DFT results

AcCmO3 [P3m1] by r2SCAN => theoretical band gap 3.5 eV
LiAgF6 [R-3] by HSE06 => theoretical band gap 3.4 eV
La3Ni3SiP2 [Cmcm] by PBE => theoretical band gap 0.0 eV
LiSrN [P42/mmc] by r2SCANh => theoretical band gap 1.2 eV
NaZnAuO2 [P4/nmm] by HSE06 => theoretical band gap 1.7 eV
BaNiSi2O6 [I4/mmm] by HSE06 => theoretical band gap 3.9 eV
Ti2Cu2Be15 [R-3m] by r2SCAN => theoretical band gap 0.0 eV
LuIrSe3 [Pnma] by r2SCAN => theoretical band gap 0.5 eV
KEr2CuSe4 [Cmcm] by HSE06 (remark: 4f levels left out) => theoretical band gap 1.8 eV
LiSnCl3 [P63] by HSE06 => theoretical band gap 4.4 eV
LiCu3ZrSe4 [P-43m] by HSE06 => theoretical band gap 2.7 eV
RbPbF3 [Cmcm] by HSE06 => theoretical band gap 4.7 eV